Simulation summary

Ge4SSeTe2, isolated sheet, ε_biax = +3.2% in plane
functional: HSE06@PBE
conduction band minimum below the vacuum level: 3.7 eV